compound & space group & theory & optical absorption per unit volume of a small spherical particle in water between 400 and 700 nm [μm²/μm³] & optical absorption per unit volume of a small spherical particle in water between 700 and 1350 nm [μm²/μm³] \\
\hline
VMnRuGa & P4mm & r2SCAN & 8.8 & 3.5 \\
tetragonal Sc4Ru3Cu & P4/mmm, No. 123 & r2SCAN & 16 & 6.5 \\